K6O7Si2 (space group P21/c), neutral V_{K} (site 1 of 3), relative to the pure elements, supercell of 30 atoms / GGA-PBE / energy of formation 3.2 eV
Co2Fe (space group P-3m1), (11-20) surface plane, 6.2 Å thick film / GGA-PBEsol (remark: doubtful) / DOS near E_F (about ±0.2 eV) 1.106 states/eV per atom
chalcopyrite copper indium disulfide (space group I-42d), (110) surface plane, 7.9 Å thick film / GGA-PBE / CBM depth below vacuum 4.4 eV; vs experiment: CuInS2 (chalcopyrite, I-42d): electron affinity 4.04 eV
Ba2O6RuTi (space group Fm-3m), Ta_{Ti}, 1-in-4 replacement / BLYP (remark: doubtful: it includes the strain energy of another functional's geometry) / ΔE_sub -0.3 eV
Sn2SSeTe2 (space group P3m1), neutral Sn-on-Te antisite (site 2 of 2), 24-atom cell, from the pure elements / SevenNet-l3i5 (machine-learned potential) (remark: doubtful: it includes the strain energy of another functional's geometry) / energy of formation -0.5 eV
RuTe2 (space group Pa-3), (001) surface, 6.4 Å film / r²SCAN / ionization energy 5.0 eV
Hf2O16SnTi4Zr (space group C2) / r²SCAN / harmonic mean of the directional hole effective masses 2.280 m0
NbSbSe4 (space group P2/m) / optB88-vdW (remark: doubtful: it includes the strain energy of another functional's geometry) / heat of formation -0.5 eV atom⁻¹
HfN4Sr2Zr (space group C2/m), (010) surface plane, 8.3 Å thick film / PET-OMAD-S (machine-learned potential) / γ_surf 1.7 J/m^2
CaIr3O8Sr (space group R3m), Cl_{O} (site 3 of 4), 1-in-16 replacement / GGA-PBE / DOS near E_F (about ±0.4 eV) 0.442 states/eV per atom
half-Heusler NiSbSc (space group F-43m), neutral Ni_{Sb}, 24 atoms per supercell / r2SCAN+rVV10 / computed ε(lowest unoccupied) − ε(highest occupied) 0.000 eV
ordered Ge0.5Si0.5O2 (space group P21/c), (001) surface plane, 9.4 Å thick film / HSE / ionization energy 8.5 eV